DFT-r2SCAN run on MoN in Pnma, Ga migration by the vacancy mechanism, on Mo's site, paired with a vacancy of Mo, axes b < c < a (remark: this method missed its lab check; the perfect host can distort, which makes this less sure; a structure wasn't relaxed in its final electronic state) finished: activation energy of diffusion at a fixed vacancy concentration = 2.39 eV
r2SCAN+rVV10 run on GaN(10-10) with one NH2 adsorbed at each top-layer Ga site and one H at each top-layer N site, surface N atom (bonded to 3 H and Ga; donating an H bond to Cl, donating an H bond to N; 0.1 Å above the adsorbate-free surface's top heavy atom) beside reacted HCl (split into Cl (with no bond to the surface) and H (on N)), at a coverage of 1.01/nm² (remark: other products may be lower) finished: shortest bond length N-H = 1.02 Å, longest bond length N-H = 1.05 Å, bond length N-Ga = 1.98 Å, hydrogen-bond length from H to its acceptor (donated to N) = 1.89 Å, hydrogen-bond length from H to its acceptor (donated to Cl) = 2.08 Å
DFT-r2SCAN run on amorphous In-Ga-Zn oxide (In:Ga:Zn = 4:1:1), O atom (bonded to 1 In and 2 Zn; 3.02 Å from the defect) at interstitial H (charge +1; as a hydroxyl; nearest metals Ga at 2.3 Å, Ga at 2.6 Å, In at 2.7 Å, Zn at 3.2 Å and In at 3.2 Å) (remark: such values missed their lab check; a learned potential made the glass) finished: quadrupole coupling C_Q of ¹⁷O = 5.11 MHz, field-gradient asymmetry η = 0.22
DFT-r2SCAN run on 4H-SiC, O_i-P_Si associate, 4H polytype, charge -1, Cs symmetry, local vibrational mode: the 2nd highest of 5, mostly of atoms other than the defect's O and P, in a phonon gap finished: share of the mode's kinetic energy (on a nearby C, the 3rd highest in share of 3 such) = 0.05, share of the mode's kinetic energy (on a C 1.89 Å from the defect's P) = 0.04, share of the mode's kinetic energy (on a Si 1.80 Å from the defect's O, the lower in share of 2 such) = 0.03, share of the mode's kinetic energy (on the defect's P) = 0.02
HISS run on V_N–F complex near the Al2O3/GaN(0001) interface, N-face GaN(000-1)/Al2O3, interface no. 2, 6.2 Å on the GaN side (remark: one site in one model; not checked against measurements) finished: binding energy (positive if bound) relative to a free F atom (charge +2 before and after) = 6.50 eV, binding energy (positive if bound) relative to a free F atom (charge +1 before and after) = 3.94 eV, binding energy (positive if bound) relative to a free F atom (charge 0 before and after) = 4.61 eV, binding energy (positive if bound) relative to a free F atom (Fermi level at the VBM of GaN) = 5.68 eV, binding energy (positive if bound) relative to a free F atom (Fermi level at mid-gap of GaN) = 5.23 eV, binding energy (positive if bound) relative to a free F atom (Fermi level at the CBM of GaN) = 4.16 eV
harmonic transition-state theory on r2SCAN+rVV10//rev-vdW-DF2 run on the reaction AlH(N(CH3)2)2* → Al(N(CH3)2)2* + H* on Al-terminated Ni2Al3(10-11) (remark: the same calculation in rev-vdW-DF2 missed its lab check on barriers) finished: log10 of the forward rate constant in s⁻¹ (200 °C) = 3.1, log10 of the forward rate constant in s⁻¹ (300 °C) = 5.0, log10 of the forward rate constant in s⁻¹ (400 °C) = 6.2, log10 of the backward rate constant in s⁻¹ (300 °C, per site at unit coverages) = 7.2, log10 of the reaction probability per collision from the gas (300 °C) = 0.0
DFT-HSE06 run on amorphous gallium zinc oxide (5:1 Ga:Zn) with one O replaced by F, at an O site with original Ga–O bond lengths of 1.83, 1.86 and 1.93 Å (remark: a learned potential made the glass; not checked against measurements; one site in one model) finished: Fermi level, counted upwards from the conduction band minimum, at which the ion takes two electrons and parts into a neutral O vacancy and a distant ion (charge +1) = -0.08 eV
DFT-PBEsol run on a single Fe adatom on bare InP(110) (remark: the same calculation in r2SCAN+rVV10 missed its lab check on metal adatoms; the adatom is metastable, as it's lower once it enters or rearranges the surface; it lies within the top layers, so is no ordinary adatom; functionals disagree on its spin) finished: adsorption energy from the free atom (negative if bound) = -3.571 eV
r2SCAN with semicore states run on a-InZnO (In:Zn = 2:1), 48 In atoms, undefected host, quenched structure no. 3 (remark: such values missed their lab check, which had only other elements; a learned potential made the glass) finished: mean size of the quadrupole coupling C_Q of ¹¹⁵In (over all) = 221 MHz, mean size of the quadrupole coupling C_Q of ¹¹⁵In (over the 23 bonded to 5 O) = 249 MHz, mean size of the quadrupole coupling C_Q of ¹¹⁵In (over the 24 bonded to 6 O) = 189 MHz
HSE06-D3(BJ)//r2SCAN+rVV10 run on hydroxylated α-Al2O3(0001), with 15.3 bridging OH per nm², reaction O-H* + (O)2MoCl3* → (O)3MoCl2* + HCl (later ligand exchange; following O-H* + MoCl5 → O-MoCl4* + HCl and then O-H* + O-MoCl4* → (O)2MoCl3* + HCl; the grafted Mo is bonded to two O and one OH of the surface), 1.37 nm² cell (remark: not checked against measurements) finished: reaction energy (to the separated products) = 1.03 eV, reaction energy (to the separated products, at the best site found) = 0.97 eV, reaction energy (to the adsorbed products, before desorption) = 0.50 eV, desorption energy of the gaseous product = 0.53 eV
DFT-r2SCAN run on antipolar orthorhombic Hf0.5Zr0.5O2 (Pbca) with 3.12% of the cations replaced by Sc and 1.56% of the anions by H, fully relaxed, single Zr16Hf15ScO63H SQS (remark: not checked against measurements) finished: energy relative to the polar Pca21 phase = -9.6 meV per formula unit
LAK on r2SCAN geometries run on a-GaZnO (Ga:Zn = 1:1), O atom (bonded to 2 Ga and 1 Zn; 3.11 Å from the defect) at an O vacancy holding one H (charge +1; as H on metal; the missing O was bonded to 1 Ga and 2 Zn; nearest metals Zn at 2.0 Å, Ga at 2.1 Å, Zn at 2.3 Å, Ga at 2.9 Å and Ga at 3.2 Å) (remark: such values missed their lab check; a learned potential made the glass; the sign means little, as η is near 1) finished: quadrupole coupling C_Q of ¹⁷O = -3.58 MHz
DFT-r2SCAN run on zircon-type ZrSiO4, La_Zr-F_O associate, charge state 0 (remark: such values missed their lab check; the frozen core may make Si's shifts 10 to 20% too large) finished: initial-state Si 2p binding-energy shift from the perfect crystal (one atom 2.8 Å from the defect's centre) = 0.80 eV
PBEsol on rescaled r2SCAN geometries run on Mo in Im-3m, Cu_Mo–Cl_Mo defect pair, 108-site cell, d_pair = 4.12 Å, site-to-site distance 4.46 Å, 3 host neighbors in common (remark: the same calculation in r2SCAN missed its lab check on indium's pairs in Cu and Ag) finished: binding energy (positive if they attract) = 0.050 eV
RPBE on rescaled r2SCAN geometries run on an extra O atom in amorphous Ru46W28N26, in one cell, at the highest saddle of the easiest endless path, with nearby atoms W 1.95, Ru 1.98, Ru 2.00 Å away, without zero-point energy (remark: not checked against measurements; for H in metallic glasses such barriers are mostly above the measured ones; a learned potential made the glass) finished: activation energy of permeation (per atom, from triplet O2 gas) = 0.27 eV
r2SCAN with HSE06 band edges run on ferroelectric LiTaO3, P_Ta defect finished: zero phonon line (electron capture at charge +2) = 3.54 eV
r2SCAN+rVV10 run on polar orthorhombic (Pca21) Hf0.5Zr0.5O2 with Mg on 6.25% of the cation sites and Nb on 12.5% of the cation sites, stress-free, one quasi-random Hf13Zr13Nb4Mg2O64 cell, uniform polarization reversal through the tetragonal structure (remark: this method missed its lab check; the tetragonal structure is distorted; real films switch at far lower fields) finished: intrinsic coercive field from the path's steepest slope (forward) = 9.3 MV/cm, intrinsic coercive field from the path's steepest slope (backward) = 12.1 MV/cm
r2SCAN + T-matrix run on wurtzite AlN in P63mc, C on Al's site, neutral, 1 unpaired electron, C relaxed off the site (remark: not checked against measurements; leaves out scattering by the defect's spin or reorientation) finished: lowest resonant phonon-scattering frequency (sharp or broad, from the scattering phase shifts) = 5.8 THz
DFT-HSE06 run on monoclinic ZrO2 in P21/c, Ta_Zr-N_O associate, charge +1, spin 1/2, on the O site with 3 Zr at a mean 2.09 Å, about C1 symmetry, nucleus: Zr with 6 O at 2.03 to 2.26 Å and 1 N at 2.25 Å, 2.25 Å from the atom with the most spin (remark: not checked against measurements; this charge is never the stable one) finished: quadrupole coupling eQVzz/h of ⁹¹Zr = -25.7 MHz, field-gradient asymmetry η = 0.69
RPBE//rev-vdW-DF2 run on CHCC(O)CHCHCC/Rh(100) (remark: the same calculation in rev-vdW-DF2 missed its lab check) finished: formation energy (against CH4(g), H2O(g) and H2(g)) = 10.03 eV
r2SCAN-D4//ωB97X-D3(BJ) run on gas-phase reaction TiF4 + CH3SH → Ti(CH3S)F3 + HF (remark: the same calculation in ωB97M-V missed its lab check on activation energies; the saddle lies below the separated products) finished: activation enthalpy at 298 K (from separated reactants, singlet path) = 55.3 kJ/mol
DFT-r2SCAN run on a-InGaO (In:Ga = 1:5), O atom (bonded to 3 Ga; 2.66 Å from the defect) at an O vacancy holding one H (charge -1; as H on metal; the missing O was bonded to 1 In and 2 Ga; nearest metals Ga at 1.4 Å, Ga at 1.6 Å, In at 2.4 Å, Ga at 2.8 Å and Ga at 3.4 Å) (remark: not checked against measurements; a learned potential made the glass; metals trap two of the electrons, and in HSE06 such forms are almost never as stable as charge +1; without the cell's charged background, about 0.2 eV higher per unit of positive charge; with the core hole its sign may differ) finished: initial-state O 1s binding-energy shift (relative to its element's mean in the defect-free film) = -0.04 eV, initial-state O 1s binding-energy shift (relative to the same atom without the defect) = -0.08 eV
r2SCAN on r2SCAN+rVV10 geometries run on glassy GeSe, one Ar atom, diffusion bottleneck in a single cell, its center 2.47 Å from the closest atom of the guest-free glass, closest contact d(Ar–Se) = 3.08 Å (remark: not checked against measurements; a learned potential made the glass; bonds of the glass change; what the saddle joins is unconfirmed; the barrier is only a lower bound for its path; a lower path may be missing) finished: barrier to permeation (highest point of the easiest path through the glass, relative to the free gas) = 2.06 eV, barrier to diffusion (highest point of the easiest path through the glass, relative to the lowest site) = 1.53 eV
r2SCAN-D4/SMD//B3LYP-D4 run on aqueous cleavage of the Zn-O bond of Zn(OH)(H2O)2-OZn(OH)(H2O)2 (a cluster model of an oxide of In, Ga, Zn or Sn, such as IGZO or ITO) by two HF, route starting with metal binding of the new group, in 1 M pre-associated etchant with 3 extra explicit solvent waters (remark: this method missed its lab check; in ωB97M-V/SMD it lies below a neighboring minimum, so is no barrier from that side; includes the metal's uptake of water; the metal may hold too few waters; forms with a further bridge, which can be much lower, were left out) finished: Gibbs energy of the fourth transition state relative to the separated reactants (Zn-O breaks, 25 °C) = -42.2 kJ/mol
HSE06 on r2SCAN geometries run on amorphous oxide with a metal composition of In:Ga:Zn = 3:2:1, In atom (bonded to 6 O; 3.47 Å from the defect) at interstitial H (charge -1; as H on metal; nearest metals In at 1.8 Å, In at 2.2 Å, Zn at 2.8 Å, In at 3.2 Å and Ga at 3.4 Å) (remark: such values missed their lab check, which had only other elements; a learned potential made the glass; usually not the lowest form at this charge) finished: quadrupole coupling C_Q of ¹¹⁵In = 264 MHz
RPBE//r2SCAN+rVV10 run on bulk nickel in Fm-3m, etch reaction Ni(s) + 2 HCl(g) + N2H4(g) → NiCl2(N2H4)(g) + H2(g) (remark: only r2SCAN+rVV10 has a lab check's verdict) finished: overall reaction energy per atom removed = 0.04 eV
optB88-vdW//rev-vdW-DF2 run on O2* dissociation to 2 O* on Cp/Ir(111) at 1.9 Cp/nm², 1.61 nm² of surface per periodic cell (remark: not checked against measurements; an adsorbed state may be short-lived; the layer has a lower arrangement that the search missed) finished: reaction energy (each species adsorbed separately) = -2.24 eV
rev-vdW-DF2 run on β-Si3N4(0001) with 6.0 NH2/nm² and 6.0 NH/nm², band of the C-C stretch of CH2 bonded to C and Si (mixed with the C-C stretch of CH3 bonded to C; rock of CH3 bonded to C; the lower in wavenumber of 2 such; one mode per cell) at the reacting site after the step N-H* + Si(nPr)(OMe)3 → N-Si(nPr)(OMe)2* + MeOH, cell covering 1.5 square nanometres (remark: such values missed their lab check in r2SCAN+rVV10; the product may have lower forms) finished: harmonic wavenumber = 883 cm-1
HSE06 ΔSCF on r2SCAN+rVV10 geometries run on F-terminated Si(100)-(2×1) (one F per dimer atom), surface Si atom (bonded to 3 Si, and to C of the adsorbate; 1.4 Å below the adsorbate-free surface's top heavy atom) beside reacted AlEt3 (split into C4H10AlF (with F from the slab, on F) and C2H5 (on Si)), at a coverage of 0.85/nm² (remark: its lab check passed, but had no case like this; other products may be lower) finished: core-level Si 2p3/2 binding energy (from the vacuum level of the adsorbate-free surface, calibrated to one measured line) = 105.77 eV, core-level Si 2p3/2 binding-energy shift (relative to the substrate's own line) = 0.05 eV
r2SCAN+rVV10 run on α-quartz SiO2(0001) with 9.7 F per nm², etch step (*O)SiF3 + H2O(g) → *OH + SiF3(OH)(g) (H2O breaking the last Si-O back bond; once the site has reacted with 1 HF), 1.44 nm² cell (remark: one edge is a state of the slab's back) finished: lowest unoccupied level of the slab (after the step, with any gaseous product gone, relative to vacuum) = -2.67 eV
binary-encounter-Bethe (BEB) theory on G0W0 levels//ωB97X-D3(BJ) run on gaseous InCl(NMe2), name: chloro(dimethylamido)indium (remark: not checked against measurements) finished: electron-impact ionization rate coefficient (Maxwellian electrons, kT = 2 eV) = 7.5e-16 m³/s, electron-impact ionization rate coefficient (Maxwellian electrons, kT = 3 eV) = 5.1e-15 m³/s, electron-impact ionization rate coefficient (Maxwellian electrons, kT = 5 eV) = 2.8e-14 m³/s, electron-impact ionization rate coefficient (Maxwellian electrons, kT = 10 eV) = 1.3e-13 m³/s
r2SCAN+rVV10 run on a single C adatom on bare cubic TaN(100), distorted (remark: this method missed its lab check on barriers; the adatom is metastable, as it's lower once it enters or rearranges the surface; it may sink or react before it hops; the slab's magnetism may be an artefact; a soft, vacancy-free slab, unlike the real crystal) finished: hopping diffusion barrier in the easiest direction = 2.076 eV, hopping diffusion barrier in the second easiest direction = 2.264 eV